According to DFT (r2SCAN), Sr2Mg2AgAu3Zn2 (space group C2) has a formation energy per atom of -0.5 eV/atom.
According to DFT-PBEsol, SrZnAsH (space group R-3m) has a formation energy per atom of -0.7 eV/atom.
At the PET-MAD-S 1.6 (machine-learned potential) level, MgMoIr2 (space group P4/mmm) shows a formation energy per atom of -0.3 eV/atom.
According to PBEsol+D3(BJ), Sr6CTeCl6 (space group P4/mmm) (remark: doubtful: it includes the strain energy of another functional's geometry) has a formation energy per atom of -1.8 eV/atom.
According to hybrid DFT (HSE06), Zn2Sn2HgTe5 (space group P1) (remark: doubtful: it includes the strain energy of another functional's geometry) has a formation energy per atom of -0.3 eV/atom.
At the r2SCAN-L level, Mg4SSe2Te (space group I-42m) shows a formation energy per atom of -1.3 eV/atom.
According to MACE-MPA-0 (machine-learned potential), Mg2Y2Rh4SnSi3 (space group C2/m) (P-1 ordering, 46% unlike pairs) has a formation energy per atom of -0.8 eV/atom.
At the DFT (r2SCAN) level, Cu3AsSe3 (space group R3c) shows a formation energy per atom of -0.1 eV/atom. Experimentally, Cu3AsSe3 (phase not stated) has a formation enthalpy of -151.5 kJ/mol (298 K, EMF).